DFT results

We ran DFT-HSE06 on a defect pair of a Ti dopant on a Hf site and a C dopant on an O site in ordered Hf<sub>0.5</sub>Zr<sub>0.5</sub>O<sub>2</sub> [#7] (polar orthorhombic phase, Hf and Zr in alternate (001) planes, charge -1, spin 1/2, on the O site with 2 Hf and 1 Zr at a mean 2.11 Å, about C1 symmetry, nucleus: Ti with 1 C at 1.90 Å and 6 O at 2.06 to 2.42 Å, part of the defect, 1.9 Å from the atom with the most spin) (remark: transition-metal guests' couplings missed their lab check; this charge is never the stable one; much of the isotropic part may be the PAW potential's error; the orbital term is left out, and may be large) and found that its principal value of A(⁴⁷Ti) with the smallest magnitude is -0.30 MHz, its intermediate-magnitude principal value of the ⁴⁷Ti hyperfine tensor is 1.02 MHz, its largest-magnitude principal value of the ⁴⁷Ti hyperfine tensor is 6.96 MHz and its core-polarization (CP) term of the ⁴⁷Ti contact hyperfine interaction is 3.98 MHz.